Calculated properties

Q: What does r2SCAN give for HfScPdAu3 in Imm2?
A: The mean distance from Hf to its 10 nearest neighbours is 2.872 Å.